Simulation summary

Formula & Symmetry & System & Functional & Result \\
\hline
Sr14Sn3As12 & R3, rhombohedral & (01-12) face & r²SCAN & surface energy 0.71 J/m^2 \\
ordered ZnTe0.25S0.75 & Pmn21, orthorhombic & - & r2SCAN+rVV10 & mass density 4.73 g/cm³; formation energy ΔEcp relative to the most competing phases 35 meV/atom; atomisation energy per atom 3.14 eV/atom \\
Cu2InAlSeS3 & P1, triclinic & - & HSE06 with spin-orbit coupling where it matters, averaged at 300 K, over all directions & direction-averaged hole mass from HSE06 0.90 m_0 \\
TaSb3O7 & C2221, orthorhombic & - & HSE06 & n-type Fermi surface complexity factor Nv*K* from HSE06 1.3; HSE06 electron effective mass along the lightest direction 0.50 m_0; maximum eigenvalue of the electron effective mass tensor at the HSE06 level 2.30 m_0; minimum vertical separation between the two lowest conduction bands near the CBM (HSE06) 0.40 eV; assured electron complexity factor (HSE06) 1.3; assured HSE06 electron DOS effective mass 0.88 m_0 \\